Pd₆SnSb₂ in P6̄2m; DFT (PBEsol); lowest q = 0 optical phonon frequency ν_opt (minus sign if imaginary) 55.38 cm^-1
Rb₄Hg₂O in C2/m; DFT (PBEsol); lowest q = 0 optical phonon frequency ν_opt (minus sign if imaginary) 29.40 cm^-1
Mn₂Fe₃Al₃ in Immm; MACE-MPA-0 (machine-learned potential); lowest q = 0 optical phonon frequency ν_opt (minus sign if imaginary) 90.55 cm^-1
CrTaC₂ in P4/mmm; MACE-MPA-0 (machine-learned potential); lowest q = 0 optical phonon frequency ν_opt (minus sign if imaginary) -132.8 cm^-1
CoNiCu2 in R3m; PET-OMat-S (machine-learned potential); lowest q = 0 optical phonon frequency ν_opt (minus sign if imaginary) 87.61 cm^-1
Ca₂ScCu₉ in C2/m; DFT (PBEsol); lowest q = 0 optical phonon frequency ν_opt (minus sign if imaginary) 86.23 cm^-1
MgCu₂SiSe₄ in I4̄2m; DFT (PBEsol); lowest q = 0 optical phonon frequency ν_opt (minus sign if imaginary) 52.87 cm^-1
IrCoGe2 in P4/mmm; DFT (PBEsol); lowest q = 0 optical phonon frequency ν_opt (minus sign if imaginary) 62.03 cm^-1
Pd8InGa2 in Immm; DFT (PBEsol); lowest q = 0 optical phonon frequency ν_opt (minus sign if imaginary) 82.30 cm^-1
Fe5Ga in Cmmm; DFT (PBEsol); lowest q = 0 optical phonon frequency ν_opt (minus sign if imaginary) 98.55 cm^-1
Ca2CdI6 in C2/m; rVV10; lowest q = 0 optical phonon frequency ν_opt (minus sign if imaginary) 27.07 cm^-1
CaPd₂GaGe in P4/nmm; DFT (PBEsol); lowest q = 0 optical phonon frequency ν_opt (minus sign if imaginary) 55.98 cm^-1
Mo₅S₃Se₇ in Cm; rVV10; lowest q = 0 optical phonon frequency ν_opt (minus sign if imaginary) 56.04 cm^-1
CoAu5In4 in Cm; PET-OMat-S (machine-learned potential); lowest q = 0 optical phonon frequency ν_opt (minus sign if imaginary) 18.07 cm^-1
RbK₄CuSb₂ in R3̄m; SevenNet-l3i5 (machine-learned potential); lowest q = 0 optical phonon frequency ν_opt (minus sign if imaginary) -28.91 cm^-1
Co₂Pd₃ in R3̄m; DFT (PBEsol); lowest q = 0 optical phonon frequency ν_opt (minus sign if imaginary) 63.95 cm^-1